First-principles data

AlBP2 (space group P3m1, No. 156), P = 6 GPa by HSE06 hybrid DFT -> calculated band gap 1.1 eV